compound  space group  system  method  result
Na2Ag2TiSe4  C222  -  r²SCAN  lowest optical phonon at the zone centre (negative if imaginary) -37.67 cm⁻¹; mean electronic relative permittivity 5.455; long-wavelength refractive index (mean over directions) 2.336
NiAlGa  Amm2  -  r²SCAN  lowest optical phonon at the zone centre (negative if imaginary) 92.28 cm⁻¹
CdZn5S4Se2  P3m1  at 1 GPa  r²SCAN  lowest optical phonon at the zone centre (negative if imaginary) 30.55 cm⁻¹; mean electronic relative permittivity 5.762; long-wavelength refractive index (mean over directions) 2.400
In2O3  Pbcn  -1.5% uniaxial strain along [010]  PBEsol  lowest optical phonon at the zone centre (negative if imaginary) 91.22 cm⁻¹
Sn5C  P3m1  -  PBEsol  lowest optical phonon at the zone centre (negative if imaginary) 27.99 cm⁻¹
Zn₄SSeTe₂  Cm  +3% [010] uniaxial strain  PET-OMat-S (machine-learned potential)  lowest optical phonon at the zone centre (negative if imaginary) 45.25 cm⁻¹
Sc₄As₃S  Cmmm  -  PBEsol  lowest optical phonon at the zone centre (negative if imaginary) 113.0 cm⁻¹
MgCd2Zn2S5  Imm2  -0.5% biaxial strain in the (001) plane  r²SCAN  lowest optical phonon at the zone centre (negative if imaginary) 42.51 cm⁻¹
CaB₂GeO₆  R3̄  -  HSE06  lowest optical phonon at the zone centre (negative if imaginary) 185.9 cm⁻¹
rock-salt HfC  Fm-3m  +1% uniaxial strain along [110]  PBEsol  lowest optical phonon at the zone centre (negative if imaginary) 437.3 cm⁻¹; electron-phonon coupling constant λ 0.186; electrons' mean free path at 300 K 22.33 nm
HfVF6  Fm-3m  on the lattice of HfNbF6  MACE-MPA-0 (machine-learned potential)  lowest optical phonon at the zone centre (negative if imaginary) 93.35 cm⁻¹
BaCu2TiS3Se  P1  -  PBEsol  lowest optical phonon at the zone centre (negative if imaginary) 44.18 cm⁻¹
HIrSSe  R3m  -  vdW-DF2  lowest optical phonon at the zone centre (negative if imaginary) 186.2 cm⁻¹
Cr3N  P6322  -1.5% biaxial strain in the (0001) plane  r²SCAN  lowest optical phonon at the zone centre (negative if imaginary) 136.0 cm⁻¹
LiCaBi  P63mc  -  PET-OMAD-S+D3(BJ) (machine-learned potential)  lowest optical phonon at the zone centre (negative if imaginary) 23.29 cm⁻¹; mean lattice thermal conductivity at 300 K 3.150 W/(m K); lattice thermal conductivity across the c axis at 300 K 3.280 W/(m K); lattice thermal conductivity along the c axis at 300 K 2.890 W/(m K); mean lattice thermal conductivity at 300 K with a single isotope of each element 3.178 W/(m K)
W₂MoNi  P4/mmm  -  PET-OMat-S (machine-learned potential)  lowest optical phonon at the zone centre (negative if imaginary) 130.3 cm⁻¹